## K2Os(NO)(NO2)2Cl3 (space group P21/m)
DFT (r2SCAN) results
average Bader volume per K atom: 21.1 Å^3
average Bader volume per Os atom: 13.2 Å^3
average Bader volume per N atom: 8.7 Å^3
average Bader volume per Cl atom: 32.3 Å^3
average Bader volume per O atom: 16.3 Å^3

## trigonal Y<sub>6</sub>Ge<sub>3</sub>S<sub>14</sub> (space group P3)
DFT (r2SCAN) results
average Bader volume per Y atom: 14.7 Å^3
average Bader volume per Ge atom: 12.9 Å^3
average Bader volume per S atom: 26.2 Å^3

## trigonal RbKCeF<sub>6</sub> (space group P-31c)
DFT (r2SCAN) results
average Bader volume per Rb atom: 27.7 Å^3
average Bader volume per K atom: 20.2 Å^3
average Bader volume per Ce atom: 16.0 Å^3
average Bader volume per F atom: 19.3 Å^3

## Ba4As2Te (space group I41/amd)
r2SCAN+rVV10 results
average Bader volume per Ba atom: 33.7 Å^3
average Bader volume per As atom: 50.1 Å^3
average Bader volume per Te atom: 63.9 Å^3

## trigonal CoTiRuO<sub>6</sub> (space group P-31c)
r2SCAN+U results
average Bader volume per Co atom: 8.7 Å^3
average Bader volume per Ti atom: 6.7 Å^3
average Bader volume per Ru atom: 9.4 Å^3
average Bader volume per O atom: 11.5 Å^3

## cubic NaIn<sub>5</sub>S<sub>8</sub> (space group F-43m)
DFT (r2SCAN) results
average Bader volume per Na atom: 9.1 Å^3
average Bader volume per In atom: 16.4 Å^3
average Bader volume per S atom: 29.8 Å^3

## trigonal Y<sub>3</sub>ScC<sub>2</sub>S<sub>2</sub> (space group P3m1)
DFT (r2SCAN) results
average Bader volume per Y atom: 14.1 Å^3
average Bader volume per Sc atom: 10.4 Å^3
average Bader volume per C atom: 20.3 Å^3
average Bader volume per S atom: 26.3 Å^3

## orthorhombic Cu<sub>5</sub>ZnSi (space group Cmcm)
DFT (r2SCAN) results
average Bader volume per Cu atom: 12.2 Å^3
average Bader volume per Zn atom: 12.3 Å^3
average Bader volume per Si atom: 13.3 Å^3

## hexagonal Rb<sub>3</sub>K<sub>3</sub>Te<sub>4</sub>S<sub>2</sub> (space group P-62m)
r2SCAN+rVV10 results
average Bader volume per Rb atom: 30.0 Å^3
average Bader volume per K atom: 24.8 Å^3
average Bader volume per Te atom: 54.9 Å^3
average Bader volume per S atom: 39.7 Å^3

## tetragonal Pd<sub>15</sub>In<sub>4</sub>Bi (space group P4/mmm)
DFT (r2SCAN) results
average Bader volume per Pd atom: 16.5 Å^3
average Bader volume per In atom: 14.6 Å^3
average Bader volume per Bi atom: 18.3 Å^3

## cubic Ca<sub>12</sub>Bi<sub>4</sub>PN<sub>3</sub> (space group Im-3m)
r2SCAN+rVV10 results
average Bader volume per Ca atom: 14.8 Å^3
average Bader volume per Bi atom: 56.4 Å^3
average Bader volume per P atom: 32.9 Å^3
average Bader volume per N atom: 20.8 Å^3

## rhombohedral Ca<sub>2</sub>EuV<sub>2</sub>O<sub>8</sub> (space group R-3m)
DFT (r2SCAN) results
average Bader volume per Ca atom: 12.0 Å^3
average Bader volume per Eu atom: 17.3 Å^3
average Bader volume per V atom: 7.2 Å^3
average Bader volume per O atom: 14.1 Å^3

## orthorhombic MgGaAl<sub>4</sub> (space group Cmmm)
DFT (r2SCAN) results
average Bader volume per Mg atom: 5.9 Å^3
average Bader volume per Ga atom: 23.8 Å^3
average Bader volume per Al atom: 17.9 Å^3

## inverse spinel nickel gallium oxide (space group Imma)
r2SCAN+U results
average Bader volume per Ni atom: 8.3 Å^3
average Bader volume per Ga atom: 7.8 Å^3
average Bader volume per O atom: 11.7 Å^3

## orthorhombic YPtIn<sub>2</sub> (space group Cmcm)
DFT (r2SCAN) results
average Bader volume per Y atom: 16.6 Å^3
average Bader volume per Pt atom: 26.8 Å^3
average Bader volume per In atom: 22.3 Å^3

## trigonal Tl<sub>3</sub>Cd<sub>2</sub>VF<sub>9</sub> (space group P-3m1)
r2SCAN+U results
average Bader volume per Tl atom: 27.3 Å^3
average Bader volume per Cd atom: 13.4 Å^3
average Bader volume per V atom: 10.0 Å^3
average Bader volume per F atom: 13.9 Å^3